Simulation summary

LDA predicts that a (001) slab of SiSn [No. 199] (H-terminated 7.1 Å slab) has an ionization potential (IP) of 4.23 eV. HSE06 predicts that the (010) surface of CsThS2F [P21/m] (8.4 Å film) has an ionization potential (IP) of 5.22 eV.